{"compound": "Sr3HfTi2O9 (strontium hafnium titanium oxide)", "space_group": "P-3m1", "method": "r2SCAN meta-GGA", "energy of formation [eV per atom]": -3.50}
{"compound": "La2Ni16In", "space_group": "R3m", "method": "r2SCAN meta-GGA", "energy of formation [eV per atom]": -0.13}
{"compound": "Ni5Ga2Te4 (nickel gallium telluride)", "space_group": "P-3m1", "method": "r²SCAN+rVV10", "interband ε2 (0.5 eV)": 106, "interband ε2 (0.75 eV)": 51, "interband ε2 (1 eV)": 39, "interband ε2 (1.25 eV)": 26, "interband ε2 (1.5 eV)": 19, "interband ε2 (2 eV)": 13}
{"compound": "TlMn2Br6 (thallium manganese bromide)", "space_group": "P-31m", "method": "r²SCAN+U+rVV10", "volume [Å³ per atom]": 29.8}
{"compound": "PbFe(SeO4)2", "space_group": "C2/m", "method": "r²SCAN+U", "volume [Å³ per atom]": 14.7}
{"compound": "Sc-Pt compound Sc4Pt5", "space_group": "P63/mcm", "method": "r2SCAN meta-GGA", "resistivity times mean free path along worst axis [×10⁻¹⁶ Ω m²]": 19.9}
{"compound": "Ag2PbGaF8 (silver lead gallium fluoride)", "space_group": "P2/m", "method": "r²SCAN shifted to the HSE06 gap", "refractive index at long wavelengths": 2.26, "electronic permittivity": 5.11, "refractive index at 589 nm": 1.54, "birefringence at long wavelengths": 1.394, "birefringence at 589 nm": 0.741, "onset of direct absorption at 1 per μm [eV]": 1.03}
{"compound": "Fe14CoGe (iron cobalt germanide)", "space_group": "Cmmm", "method": "r2SCAN meta-GGA", "electrons per atom (filled shells, Fe 3d)": 6.8, "band centre from the Fermi level (filled shells, Fe 3d) [eV]": -2.47, "electrons per atom (filled shells, Co 3d)": 7.7, "band centre from the Fermi level (filled shells, Co 3d) [eV]": -2.86, "electrons per atom (filled shells, Ge 4s)": 1.5, "band centre from the Fermi level (filled shells, Ge 4s) [eV]": -10.05}